DFT results

When Ti3Ta6Mo2W (Immm) is calculated with DFT-r2SCAN, the mean density of states in a window of roughly ±0.4 eV centred on E_F is 1.098 states/eV per atom, the highest zone-center phonon frequency of the computed cell is 240.1 cm-1 and the formation energy referenced to the Immm phases of TiTa2Mo and TiTa2W is 0.430 meV atom⁻¹.
When Al3Ni2 (Immm) (ε_biax = -1% in the (100) plane) is calculated with BEEF-vdW, the mean density of states in a window of roughly ±0.2 eV centred on E_F is 0.431 states/eV per atom, the ΔE vs. the undeformed cell is 1.967 meV atom⁻¹ and the mean biaxial stress (tension positive) is -2.334 GPa.